Ag_Zr substitutional defect in amorphous Ni₅₀Zr₅₀ (mean value over the sites sampled) was studied in RPBE on r2SCAN geometries (remark: not checked against measurements; a learned potential made the glass; only 1 site gave a value; sites were chosen for an easy hop of the host's atom), where its solute–vacancy binding energy for an adjacent Zr vacancy (positive = attraction) equals -0.11 eV and its E_m (hop into adjacent Zr vacancy) equals 0.36 eV.